DFT results

According to r2SCAN+rVV10, the reaction Si-H* + BuSH → Si-SBu* + H2 (BuSH = butanethiol) on hydrogen-terminated silicon (110) surface with one H atom on each topmost Si (slab cell with a surface area of 1.25 nm²) has a S–Si bond length of the newly formed bond in the product of 2.15 Å.